Crystal  Symmetry  Case  Functional  Result
anti-CdI2-type Ti2O  -  -  DFT-PBEsol  electronic density of states near the Fermi level (within about 0.4 eV) 0.430 states/eV per atom
HfZrAg  P4/nmm  Au incorporated on the Ag sublattice (Au_{Ag}), 1 in 8  DFT-PBEsol  electronic density of states near the Fermi level (within about 0.4 eV) 0.908 states/eV per atom
HfTi2MoN4  P-3m1  neutral N vacancy defect (Vac_{N}) (next to 3 Mo and 3 Ti), 32-atom cell  DFT-PBEsol  electronic density of states near the Fermi level (within about 0.4 eV) 0.542 states/eV per atom
Sr2CaIr  Pnma  -  DFT-r2SCAN  electronic density of states near the Fermi level (within about 0.4 eV) 0.531 states/eV per atom
Zr6Ni2Si5Ge  P1  close pair  DFT-HSE06  electronic density of states near the Fermi level (within about 0.4 eV) 0.353 states/eV per atom
La4GeAs2  I-42d  Bi incorporated on the Ge sublattice (Bi_{Ge}), 1 in 4  DFT (LDA)  electronic density of states near the Fermi level (within about 0.4 eV) 0.784 states/eV per atom
Zr2Sn  I4/mcm  neutral Sn vacancy defect (Vac_{Sn}), 24-atom cell  N12  electronic density of states near the Fermi level (within about 0.4 eV) 0.774 states/eV per atom
ordered Al0.625In0.375  Amm2  -  DFT-PBEsol  electronic density of states near the Fermi level (within about 0.4 eV) 0.435 states/eV per atom
NiO  P42/mmc  -  r²SCAN+rVV10  electronic density of states near the Fermi level (within about 0.4 eV) 0.350 states/eV per atom
BaMnFeAs2  I-4m2  neutral As vacancy, 25-atom cell  r²SCAN+rVV10  electronic density of states near the Fermi level (within about 0.4 eV) 0.577 states/eV per atom; degree of spin polarisation around EF -15.48 %; net spin magnetization integrated over the cell 36.9 Bohr magnetons; highest spin moment of any atom 4.132 Bohr magnetons
Yb4Os7Ge6  Im-3m  -  DFT-HSE06  electronic density of states near the Fermi level (within about 0.4 eV) 0.583 states/eV per atom
MgTiIrRh  F-43m  neutral Ti on the Ir site (Ti_{Ir}), 32-atom cell  DFT-HSE06  electronic density of states near the Fermi level (within about 0.4 eV) 0.325 states/eV per atom
SnPd15Te16  P-3m1  -  DFT-PBEsol  electronic density of states near the Fermi level (within about 0.4 eV) 0.510 states/eV per atom
SnGe4Si  P1  neutral Ge on the Si site (Ge_{Si}) (next to 2 Ge and 2 Sn), 24-atom cell  SCAN  electronic density of states near the Fermi level (within about 0.4 eV) 0.043 states/eV per atom
Sc2IrCo  P4/mmm  -  DFT-r2SCAN  electronic density of states near the Fermi level (within about 0.4 eV) 0.385 states/eV per atom; degree of spin polarisation around EF 2.66 %; highest spin moment of any atom 1.229 Bohr magnetons
fcc Pd  -  -  DFT-HSE06  electronic density of states near the Fermi level (within about 0.4 eV) 1.413 states/eV per atom